Computed values

Co3Ge3RuSi [R3]
functional: rVV10
density of states within about 0.4 eV of the Fermi energy: 0.587 states/eV per atom
DOS spin polarization near EF: -23.44 %
maximum atom-resolved spin moment: 0.310 μ_B

Al3CuGe2Zr3 [P-62m], neutral aluminum-on-germanium antisite, 27-atom cell
functional: r²SCAN+SOC
density of states within about 0.4 eV of the Fermi energy: 0.348 states/eV per atom

CP3S4Y8 [R-3m], neutral yttrium vacancy defect (next to 3 P and 3 S), 32-atom cell
functional: DFT-r2SCAN
density of states within about 0.4 eV of the Fermi energy: 0.184 states/eV per atom

VZn7 [Fm-3m], neutral Zn-on-V antisite, 32-atom cell
functional: DFT-HSE06
density of states within about 0.4 eV of the Fermi energy: 0.277 states/eV per atom
DOS spin polarization near EF: -17.56 %
maximum atom-resolved spin moment: 2.557 μ_B

CuInPd4 [C2/m], lithium atom occupying a palladium lattice site (next to 2 Cu, 3 In and 7 Pd), 1 in 24
functional: DFT-r2SCAN
density of states within about 0.4 eV of the Fermi energy: 0.422 states/eV per atom

In3MoPt12 [P4/mmm], neutral indium vacancy defect (site 2 of 2), 32-atom cell
functional: r²SCAN+SOC
density of states within about 0.4 eV of the Fermi energy: 0.700 states/eV per atom

Nb2MoSe2Te4 [P3m1], S substituting for Te (site 3 of 4), 1 in 16
functional: rVV10
remark: doubtful: the cells may differ in a second way, such as a distortion that only some of them made, so their differences needn't come from the stated change
density of states within about 0.4 eV of the Fermi energy: 0.642 states/eV per atom

Sc8Bi3AsTe4 [R-3m], S substituting for Te (site 1 of 2), 1 in 8
functional: DFT-r2SCAN
density of states within about 0.4 eV of the Fermi energy: 0.535 states/eV per atom